DFT results

At the DFT-PBEsol level, MgY2O4 (Fd-3m) shows a highest zone-centre vibration of the computed cell of 544.1 cm⁻¹.
At the DFT-PBEsol level, CuBS2 (I-42d) (+1% biaxial strain in the (110) plane) (remark: without LO-TO splitting) shows a top optical phonon of 652 cm-1.
At the DFT (r2SCAN) level, KBaRu2O6 (Pmmm) (on the lattice of KBaTi2O6) shows a calculated band gap of 0.00 eV.
At the DFT (r2SCAN) level, Cs2AuI (Fm-3m) shows a volume of 44.8 Å³/atom.
According to SCAN+rVV10, K2Ag2ZrS4 (C222) has a volume of 25.6 Å³/atom.
At the DFT (r2SCAN) level, Ag2PtCuAl2 (C2) (remark: doubtful: the cells may differ in a second way, such as a distortion that only some of them made, so their differences needn't come from the stated change) shows a Drude plasma energy (mean over directions) of 5.459 eV and a resistivity times mean free path, ρλ (mean over directions) of 13.14 10⁻¹⁶ Ω m².
According to r²SCAN+SOC, TaGeP (P4/nmm) has a density of states within about 0.2 eV of the Fermi level of 0.212 states/eV per atom.
According to DFT (r2SCAN), PbCd3S4 (Cm) (+2% biaxial strain in the (100) plane) (remark: without LO-TO splitting) has a top optical phonon of 300 cm-1.
At the DFT-PBEsol level, VNb4 (C2/m) shows a lowest optical phonon at the zone centre (negative if imaginary) of 82.28 cm⁻¹.
According to DFT-PBEsol, Sr2MgB2O6 (C2/m) has an energy of formation of -2.88 eV/atom.
According to DFT (LDA), ordered Mg0.2Hg0.8Te (R3m) (remark: doubtful: it includes the strain energy of another functional's geometry) has an energy of formation of -0.24 eV/atom.
According to DFT-PBEsol, MgAl3O (Pm-3m) has a density of states within about 0.2 eV of the Fermi level of 0.720 states/eV per atom.